A Sb$_{Se}$ center in copper selenophosphate (P-43m, cubic) (1/16 substitution) was studied in DFT-r2SCAN, where its density of states within about 0.4 eV of the Fermi level equals 0.355 states/eV per atom.
Within BEEF-vdW, a neutral Cu vacancy in Ta3Ru4Cu (Pmmm) (32-atom cell) is found to have a density of states within about 0.4 eV of the Fermi level of 0.440 states/eV per atom.
Within DFT-HSE06, a Ca$_{Sr}$ center in SrMg$_{2}$Pd (Cmcm, orthorhombic) (1/8 substitution) is found to have a density of states within about 0.4 eV of the Fermi level of 0.464 states/eV per atom.
Within DFT-HSE06, a neutral V$_{Ti}$ center (next to 3 N) in Ti$_{4}$Si$_{2}$CN (P-3m1, trigonal) (supercell size: 32 atoms) is found to have a density of states within about 0.4 eV of the Fermi level of 0.312 states/eV per atom.
Mn$_{3}$Fe$_{3}$PtNi (P4mm, tetragonal) was studied in DFT-r2SCAN, where its density of states within about 0.4 eV of the Fermi level equals 0.633 states/eV per atom and its spin polarisation near the Fermi level equals -54.16 %.
SrIn (C2/m, monoclinic) was studied in v2-sregTM, where its density of states within about 0.4 eV of the Fermi level equals 0.471 states/eV per atom.
A Lu$_{Sn}$ center in alpha-tin (1/32 substitution) was studied in DFT-HSE06, where its density of states within about 0.4 eV of the Fermi level equals 0.182 states/eV per atom.
Ru$_{2}$CoNi (P-6m2, hexagonal) was studied in DFT-PBEsol, where its density of states within about 0.4 eV of the Fermi level equals 1.240 states/eV per atom, its spin polarisation near the Fermi level equals 6.73 % and its largest spin moment on one atom equals 0.957 μB.
Mg$_{4}$PtSi$_{2}$ (R-3m, rhombohedral) was studied in DFT-r2SCAN, where its density of states within about 0.4 eV of the Fermi level equals 0.331 states/eV per atom.
A Ca$_{Zr}$ center in zirconium monotelluride (P-6m2, hexagonal) (12.5% Ca-doped) was studied in DFT-HSE06, where its density of states within about 0.4 eV of the Fermi level equals 0.374 states/eV per atom.
La$_{2}$AgAl$_{7}$ (P-4m2, tetragonal) was studied in vdW-DF-cx, where its density of states within about 0.4 eV of the Fermi level equals 0.375 states/eV per atom.
A neutral O vacancy (site 1 of 2) in Mo2VO6 (P42/mnm) (36-atom cell) was studied in DFT-r2SCAN, where its density of states within about 0.4 eV of the Fermi level equals 0.396 states/eV per atom, its spin polarisation near the Fermi level equals 45.91 %, its net spin moment of the cell equals 8.83 μB and its largest spin moment on one atom equals 1.377 μB.